Crystal; Space group; Method; Result
RbC4O2N2H3S; No. 12; r²SCAN; "S-site Vzz 21.5 ×10²¹ V/m²; η of the EFG at S 0.57; S quadrupolar coupling magnitude 36.1 MHz; highest zero-field quadrupole resonance frequency of the S nuclei 19.0 MHz"
CrSnSe3; No. 148; r2SCAN+rVV10; "Nv at 300 K 1.8e+19 per cm³; separation of the two highest valence bands in the VBM spin channel 0.43 eV; energy separation between the spin-up and spin-down valence-band maxima 0.20 eV"
ZrAu6Al; No. 12; r²SCAN; enthalpy of formation -0.35 eV per atom
ScCo3Ge2; P6/mmm; r²SCAN; "real part of the dielectric function at 633 nm -3.1; optical dielectric constant (imaginary part, 633 nm) 20"
YAg2Si2; No. 139; r²SCAN; "Bader partial charge averaged over Y sites 1.73 e; Bader partial charge averaged over Ag sites -0.37 e; Bader partial charge averaged over Si sites -0.49 e"
La3Ga2Si4; C2/m; r²SCAN; elastic modulus c46 9.9 GPa
ordered CoAs0.5P0.5; No. 11; r²SCAN; bulk modulus 177 GPa
BiPd2Se3; No. 164; r²SCAN; "Bi 6s orbital occupancy per atom 1.9; occupied Bi 6s band centre relative to EF -10.87 eV; Bi 6p orbital occupancy per atom 2.6; occupied Bi 6p band centre relative to EF -3.35 eV; Pd 4d orbital occupancy per atom 9.0; occupied Pd 4d band centre relative to EF -3.34 eV"
In2Ga2Sn; No. 12; r²SCAN; "optical absorption per unit volume of a small spherical particle in water between 400 and 700 nm 5.6 μm²/μm³; optical absorption per unit volume of a small spherical particle in water between 700 and 1350 nm 1.7 μm²/μm³"
Fe3OF5; Pm; r2SCAN+U; "Bader partial charge averaged over Fe sites 1.73 e; Bader partial charge averaged over O sites -1.23 e; Bader partial charge averaged over F sites -0.80 e"
BaLa3Cr3TiO12; P2/c; r2SCAN+U; effective mass of electrons along the crystallographic c axis 1.3 m₀
rhombohedral GdOF; -; HSE06; calculated minimum direct band gap 6.38 eV
ScCo4Ru; No. 216; r²SCAN; "NN Co–Co separation 2.38 angstrom; shortest Co–Ru bond length 2.80 angstrom; shortest Sc–Co bond length 2.80 angstrom"
Rb2Ce2USe6; C2/m; r2SCAN+rVV10; "m(Ce) 1.00 Bohr magnetons; m(U) 2.00 Bohr magnetons"
MgCu2Si; No. 63; r²SCAN; "rigidity modulus 33.3 GPa; Young's modulus of elasticity 89.1 GPa; Poisson's ratio 0.34; ρ 5.18 g cm⁻³; B 91.0 GPa; universal elastic anisotropy index 1.3"
Ca8Rh2Cu; No. 8; r²SCAN; density of states at the Fermi level 0.53 per eV per atom